| Compound | Space group | System | Theory | Remark | Result |
|---|---|---|---|---|---|
| ScMnNi$_{4}$In$_{2}$ | R$\bar{3}$m | (0001) plane strained biaxially by +1.5% | PBE | - | density of states within about 0.2 eV of the Fermi level 0.630 states/eV per atom; spin polarisation near the Fermi level -22.52 %; largest spin moment on one atom 3.653 μB; energy relative to the unstrained cell 4.942 meV/atom; mean in-plane stress, positive in tension 3.568 GPa |
| TiCu | R$\bar{3}$m | - | r2SCAN | - | density of states within about 0.2 eV of the Fermi level 1.082 states/eV per atom |
| CdZnO$_{2}$ | P$\bar{6}$m2 | with the lattice vectors of MgZnO$_{2}$ | MS2 | - | density of states within about 0.2 eV of the Fermi level 0.025 states/eV per atom |
| δ′-niobium nitride | - | starting model isostructural with NiAs | PBE | - | density of states within about 0.2 eV of the Fermi level 0.305 states/eV per atom; mean Fermi velocity 4.610 10⁵ m/s; energy relative to the P63/mmc structure -36.65 meV/atom |
| PbSnGe$_{2}$ | R3m | - | revPBE | - | density of states within about 0.2 eV of the Fermi level 0.128 states/eV per atom |
| Pb2CeWS6 | P4/mmm | - | r2SCAN | doubtful | density of states within about 0.2 eV of the Fermi level 0.643 states/eV per atom; largest spin moment on one atom 0.187 μB |
| HfWCSi | R3m | -3% biaxial strain in the (0001) plane, other dimensions held | PBEsol | - | density of states within about 0.2 eV of the Fermi level 0.502 states/eV per atom; mean Fermi velocity 4.104 10⁵ m/s; energy relative to the unstrained cell 36.77 meV/atom; mean in-plane stress, positive in tension -14.75 GPa |
| ZrTiSe$_{4}$ | - | isolated sheet | GFN1-xTB (tight binding) | - | density of states within about 0.2 eV of the Fermi level 0.581 states/eV per atom |